Calculated properties

Calculations on C substituting for N in ScInN2 in R-3m (1 in 14) with DFT-PBEsol yield a lattice constant a of 3.264 Å, a lattice constant c of 15.57 Å, a mean distance from the doped site to its 6 nearest neighbours of 2.290 Å and a change in volume per atom of 0.782 %.
With DFT-r2SCAN, we obtain for a sheet of NbW2S6 a lattice constant a of 3.250 Å, a lattice constant b of 16.92 Å and a height between the outermost atoms of 3.115 Å.
With DFT-r2SCAN, we obtain for a Hf<sub>Ta</sub> center (site 3 of 3) in Ta<sub>3</sub>VO<sub>10</sub> in Amm2 (substitution level 1/9) a lattice constant a of 7.039 Å, a lattice constant b of 7.100 Å, a lattice constant c of 9.310 Å, a mean distance from the doped site to its 5 nearest neighbours of 2.010 Å and a change in volume per atom of 2.316 %.
In the lab, C (Fd-3m) shows a = 3.57 Å (diamond, experimental reference value) and a density of 3.5 g/cm³ (diamond (bort)). Calculations on C in Fd-3m with DFT-r2SCAN yield a lattice constant a of 3.560 Å, a density of 3.536 g/cm³, a mean distance to the nearest neighbour of 1.542 Å and a shortest distance between two atoms other than H of 1.542 Å.
Calculations on Ba<sub>10</sub>InAl<sub>10</sub>Bi in Pmm2 with DFT-r2SCAN yield a lattice constant a of 6.074 Å, a lattice constant b of 11.28 Å and a lattice constant c of 10.55 Å.
With DFT-r2SCAN, we obtain for InGaSc2N4 in P3m1 a lattice constant a of 3.463 Å and a lattice constant c of 10.71 Å.
With DFT-PBE, we obtain for In<sub>5</sub>GaN<sub>6</sub> in Pmm2 a lattice constant a of 3.503 Å, a lattice constant b of 10.56 Å and a lattice constant c of 4.964 Å.
Calculations on a Cr<sub>V</sub> center in trirutile Ta<sub>2</sub>VO<sub>6</sub> (substitution level 1/4) with DFT-PBEsol (remark: not the ground state) yield a lattice constant a of 4.755 Å, a lattice constant c of 8.970 Å, a mean distance from the doped site to its 6 nearest neighbours of 2.017 Å and a change in volume per atom of -0.607 %.
With DFT-r2SCAN, we obtain for an Ag<sub>Si</sub> center in rutile-type silica (substitution level 1/8) a lattice constant a of 4.254 Å, a lattice constant c of 2.739 Å, a mean distance from the doped site to its 6 nearest neighbours of 1.986 Å and a change in volume per atom of 5.989 %.
With DFT-PBEsol, we obtain for a Hf<sub>Lu</sub> center in rock-salt lutetium bismuthide in Fm-3m (x_Hf = 6.25%) a lattice constant a of 6.114 Å, a mean distance from the doped site to its 6 nearest neighbours of 2.998 Å and a change in volume per atom of -0.868 %.
In experiments on Ti3Sn (P63/mmc), a = 5.916, c = 4.764 Å (D0_19, Ni3Sn type) and the density is 6 g/cm³. Calculations on D019 Ti3Sn in P63/mmc with DFT-PBEsol yield a lattice constant a of 5.843 Å, a lattice constant c of 4.704 Å, a density of 6.265 g/cm³, a mean distance to the nearest neighbour of 2.883 Å and a shortest distance between two atoms of 2.874 Å.
With DFT-r2SCAN, we obtain for Sn4S5TeSe2 in Cm a lattice constant a of 13.05 Å, a lattice constant b of 7.616 Å and a lattice constant c of 7.580 Å.
Calculations on a B<sub>Ge</sub> center in cristobalite-type germanium dioxide in P4<sub>1</sub>2<sub>1</sub>2 (substitution level 1/8) with DFT-PBE yield a lattice constant a of 5.022 Å, a lattice constant c of 7.104 Å, a mean distance from the doped site to its 4 nearest neighbours of 1.472 Å and a change in volume per atom of -5.051 %.
Calculations on a Hf<sub>La</sub> center in LaYAl<sub>2</sub>O<sub>6</sub> in R32 (substitution level 1/4) with DFT-PBE yield a lattice constant a of 5.334 Å, a lattice constant c of 12.94 Å, a mean distance from the doped site to its 3 nearest neighbours of 2.172 Å and a change in volume per atom of -1.533 %.
Calculations on a Sc<sub>Sb</sub> center (site 2 of 3) in BiSb<sub>3</sub>Te<sub>6</sub> in Cm (substitution level 1/9) with PBE+D3(BJ) yield a lattice constant a of 7.423 Å, a lattice constant b of 4.288 Å, a lattice constant c of 20.18 Å, a mean distance from the doped site to its 6 nearest neighbours of 2.948 Å and a change in volume per atom of -0.409 %.
Calculations on CuAu-ordered GaP<sub>0.5</sub>As<sub>0.5</sub> with DFT-PBE yield a lattice constant a of 3.975 Å, a lattice constant c of 5.627 Å, a density of 4.582 g/cm³, a mean distance to the nearest neighbour of 2.421 Å and a mean distance from Ga to its 4 nearest neighbours of 2.435 Å.